Calculations on chlorine substituting for tellurium (Cl<sub>Te</sub>) (site 3 of 3) in Mo<sub>4</sub>S<sub>2</sub>Se<sub>3</sub>Te<sub>3</sub> (space group No. 1) (1 in 6) with HSE06+D3(BJ) yield a computed maximum bandgap in the neighbourhood of the Fermi energy of 0.684 eV.

Calculations on a neutral missing copper atom (V<sub>Cu</sub>) in TiCu<sub>2</sub>Li<sub>2</sub>S<sub>4</sub> (space group No. 121) (36-atom cell) with HSE06 yield a computed maximum bandgap in the neighbourhood of the Fermi energy of 2.364 eV and a computed HOMO-LUMO gap of 0.000 eV.

With PBEsol+U, we obtain for orthorhombic TiCaO<sub>3</sub> a computed maximum bandgap in the neighbourhood of the Fermi energy of 2.803 eV and a computed HOMO-LUMO gap of 2.803 eV. Experimentally, TiCaO3 (Pnma) has a band gap of 3.49 eV.

Calculations on platinum substituting for calcium (Pt<sub>Ca</sub>) in rock-salt CaO (1 in 16) with TASK yield a computed maximum bandgap in the neighbourhood of the Fermi energy of 1.531 eV and a computed HOMO-LUMO gap of 1.531 eV. In experiments on undoped CaO (rocksalt, Fm-3m), the band gap is 6.9 eV.

With HSE06, we obtain for antimony substituting for selenium (Sb<sub>Se</sub>) (next to 1 Cu) in CuYSrSe<sub>3</sub> (space group No. 11) (1 in 12) a computed maximum bandgap in the neighbourhood of the Fermi energy of 1.236 eV and a computed HOMO-LUMO gap of 0.000 eV.

Calculations on AlGa<sub>2</sub>InAs<sub>4</sub> (space group No. 121) with HSE06 yield a computed maximum bandgap in the neighbourhood of the Fermi energy of 1.350 eV and a computed HOMO-LUMO gap of 1.350 eV.

Calculations on Al<sub>3</sub>InP<sub>2</sub>Sb<sub>2</sub> (space group No. 160) with HSE06 yield a computed maximum bandgap in the neighbourhood of the Fermi energy of 1.172 eV and a computed HOMO-LUMO gap of 1.172 eV.

With N12, we obtain for rhenium substituting for silicon (Re<sub>Si</sub>) (site 3 of 3) in HP2-SiS<sub>2</sub> (1 in 12) (remark: doubtful) a computed maximum bandgap in the neighbourhood of the Fermi energy of 1.179 eV.

With HSE06+D3(BJ), we obtain for Sc substituting for Ni in O1-NiO2 (space group P-3m1) (1 in 9) a computed maximum bandgap in the neighbourhood of the Fermi energy of 1.478 eV, a computed HOMO-LUMO gap of 0.000 eV, a cell spin magnetic moment of 1 Bohr magnetons and a largest atomic spin magnetic moment of 0.163 Bohr magnetons.

Calculations on a neutral missing cadmium atom (V<sub>Cd</sub>) (site 3 of 4) in ZnCd<sub>4</sub>Mg<sub>2</sub>Se<sub>7</sub> (space group No. 160) (42-atom cell) with rev-vdW-DF2 (remark: doubtful: the moment doesn't fit the electron count, so bands are partly filled on this k-mesh) yield a computed maximum bandgap in the neighbourhood of the Fermi energy of 0.646 eV and a computed HOMO-LUMO gap of 0.000 eV.

With mBEEF, we obtain for Ni substituting for Al in LiCd2AlSe4 (space group I-4) (1 in 5) a computed maximum bandgap in the neighbourhood of the Fermi energy of 1.358 eV and a computed HOMO-LUMO gap of 0.735 eV.

Calculations on a 2D sheet of NbMoVS<sub>6</sub> with LDA yield a computed maximum bandgap in the neighbourhood of the Fermi energy of 0.966 eV and a computed HOMO-LUMO gap of 0.000 eV.

Calculations on a neutral missing selenium atom (V<sub>Se</sub>) (next to 2 Bi and 1 In) in InBi<sub>2</sub>Se<sub>4</sub>I (space group No. 12) (24-atom cell) with evGW@r²SCAN yield a computed maximum bandgap in the neighbourhood of the Fermi energy of 1.552 eV and a computed HOMO-LUMO gap of 1.552 eV.

With HSE06, we obtain for strontium substituting for calcium (Sr<sub>Ca</sub>) in Ni<sub>2</sub>CaP<sub>2</sub>O<sub>8</sub> (space group No. 148) (1 in 4) a computed maximum bandgap in the neighbourhood of the Fermi energy of 5.636 eV, a computed HOMO-LUMO gap of 5.636 eV, a cell spin magnetic moment of 0.000 Bohr magnetons and a largest atomic spin magnetic moment of 1.757 Bohr magnetons.

With HSE06+D3(BJ), we obtain for lead substituting for silicon (Pb<sub>Si</sub>) in SiSTe (space group No. 2) (1 in 12) a computed maximum bandgap in the neighbourhood of the Fermi energy of 1.744 eV and a computed HOMO-LUMO gap of 1.744 eV.

Calculations on tellurium substituting for selenium (Te<sub>Se</sub>) (next to 2 Pd and 1 Sn) in SnPdSe<sub>4</sub> (space group No. 12) (1 in 24) with CAM-B3LYP yield a computed maximum bandgap in the neighbourhood of the Fermi energy of 2.342 eV and a computed HOMO-LUMO gap of 2.342 eV.